CrB-type ScSi (Cmcm) / DFT-PBEsol (remark: not checked against measurements) / (ħω_p,a)²: 5.51 eV² / bb component of the squared intraband plasma frequency, (ħω_p,bb)²: 8.39 eV² / square of the intraband plasma energy along the c axis: 32.7 eV²
hexagonal ReB2 (P63/mmc) / RPBE (remark: not checked against measurements) / (ħω_p,a)²: 19.5 eV² / square of the intraband plasma energy along the c axis: 67.4 eV²
bcc Nb / DFT-r2SCAN (remark: not checked against measurements) / (ħω_p)²: 85.9 eV²
cubic ScRu<sub>3</sub>C (Pm-3m, cubic) / DFT-PBEsol (remark: not checked against measurements) / (ħω_p)²: 17.6 eV²